DFT results

wurtzite aluminum nitride, Hf_Al-B_Al associate, charge -1, C1 symmetry, atom: the defect's B, with 3 N, 1 Al and 1 Hf as neighbours
functional: PBEsol at r²SCAN's lattice
remark: the ground state's spin is unsure
Einstein frequency along the stiffest axis (all other atoms fixed): 684 cm⁻¹

4H-silicon carbide, pair made of a vanadium-on-Si substitution and a S-on-C substitution, 4H polytype, charge +1, C3v symmetry, atom: the defect's S, with 3 Si and 1 V as neighbours
functional: PBEsol at r²SCAN's lattice
Einstein frequency along the stiffest axis (all other atoms fixed): 392 cm⁻¹

zinc blende indium(III) phosphide, C_P-C_P associate, charge +2, Cs symmetry, atom: one of the defect's two C, with 1 C and 3 In as neighbours
functional: DFT (r2SCAN)
Einstein frequency along the stiffest axis (all other atoms fixed): 1322 cm⁻¹
second-highest vibrational wavenumber from the single-atom partial Hessian (all other atoms frozen): 251 cm⁻¹
lowest principal Einstein frequency of the atom with the rest of the lattice held fixed: 199 cm⁻¹

BN (boron nitride) (space group F-43m), Si_B-C_B associate, charge 0, Cs symmetry, atom: the defect's C, with 3 N and 1 Si as neighbours
functional: RPBE at r²SCAN's lattice
Einstein frequency along the stiffest axis (all other atoms fixed): 979 cm⁻¹

zinc blende gallium(III) arsenide, V_Ga-O_As associate, charge 0, C3v symmetry, atom: the defect's O, with 3 Ga as neighbours
functional: DFT (r2SCAN)
remark: a nearby empty level may soften the modes too much; another spin is lower in r2SCAN
Einstein frequency along the stiffest axis (all other atoms fixed): 400 cm⁻¹
second-highest vibrational wavenumber from the single-atom partial Hessian (all other atoms frozen): 399 cm⁻¹
lowest principal Einstein frequency of the atom with the rest of the lattice held fixed: 258 cm⁻¹